Within PBEsol, a (10-10) slab of BaCu2Al (≈7-Å-thick layer with the outermost Cu substituted by Au, indices in the ordered crystal's lattice basis) (remark: doubtful) is found to have a density of states within about 0.2 eV of the Fermi energy of 0.535 states/eV per atom. Within PBEsol, rhombohedral Ba2PtNi (No. 160) is found to have an atomic volume of 33.4 Å³/atom. Within HSE06, Hf-site Mo in cubic HfPdCuGa (No. 216) (1-in-8 replacement) is found to have a density of states within about 0.4 eV of the Fermi energy of 0.217 states/eV per atom. Neutral interstitial Cu in orthorhombic Cd4Zn3Te7 (No. 44) (28 atoms per supercell) was studied in LDA (remark: doubtful: the moment doesn't fit the electron count, so bands are partly filled on this k-mesh), where its total spin magnetic moment of the cell equals 0.698 μ_B and its largest atomic spin magnetic moment equals 0.154 μ_B.